DFT results

crystal; symmetry; system; method; work function [eV]
ordered Hf₀.₅Ti₀.₅Si₂; Amm2; (010) facet, 7.2 Å film; DFT (r2SCAN); 4.6